First-principles data

* second intermediate in the aqueous cleavage of the Hf-O bond of Hf(OH)3-OAl(OH)2(H2O) (a cluster model of doped or mixed HfO2) by H3PO4, 3 further explicit waters, etchant at 1 mol/L, a path on which the metal first binds the new group; at this point: with the bond whole and a new group other than water on the metal: ωB97M-V/SMD//B3LYP-D4 Hf-O Wiberg bond order (bond to the leaving group) 0.49, intrinsic atomic orbital charge on the central Hf 1.75 e, intrinsic atomic orbital charge on the leaving O -0.83 e
* transition state in the aqueous cleavage of the Hf-O bond of Hf(OH)3-OHf(OH)3 (a cluster model of HfO2) by OH⁻, 1 further explicit water, etchant at 1 mol/L, hydrolysis; at this point: Hf-O breaks: ωB97M-V/SMD//B3LYP-D4 Hf-O Wiberg bond order (bond to the leaving group) 0.05, intrinsic atomic orbital charge on the central Hf 1.83 e, intrinsic atomic orbital charge on the leaving O -0.89 e
* the second transition state in the aqueous cleavage of the Hf-O bond of Hf(OH)3-OAl(OH)2(H2O) (a cluster model of doped or mixed HfO2) by HF with H3O⁺, 3 further explicit waters, etchant at 1 mol/L, its parts already together, a path on which the metal first binds the new group; at this point: Hf-O breaks: ωB97M-V/SMD//B3LYP-D4 Hf-O Wiberg bond order (bond to the leaving group) 0.10, intrinsic atomic orbital charge on the central Hf 1.85 e, intrinsic atomic orbital charge on the leaving O -0.90 e
* the second transition state in the aqueous cleavage of the Hf-O bond of Hf(OH)3-OHf(OH)3 (a cluster model of HfO2) by HF2⁻, 1 further explicit water, etchant at 1 mol/L, a path on which the metal first binds the new group; at this point: Hf-F forms: ωB97M-V/SMD//B3LYP-D4 Hf-O Wiberg bond order (bond to the leaving group) 0.83, intrinsic atomic orbital charge on the central Hf 1.79 e, intrinsic atomic orbital charge on the leaving O -0.88 e, Hf-F Wiberg bond order (forming bond) 0.07